Crystal  Case  Method  e²qQ/h for ⁶⁹Ga [MHz]  η  Spin density integrated over the atom's Voronoi cell [electrons]  Local s-channel spin population (PAW-sphere projection) [electrons]  p-projected spin magnetization within the atom's PAW sphere [electrons]  Nd↑ − Nd↓ in the atom's PAW sphere [electrons]
gallium(III) nitride  Ca dopant on a Ga site paired with a Fe dopant on a Ga site, charge 0, spin 2, about Cs symmetry, nucleus: Ga with 4 N at 1.94 to 1.96 Å, 3.21 Å from the atom with the most spin, mean of 2 alike  HSE06  7.72  0.46  0.012  0.002  0.007  0.004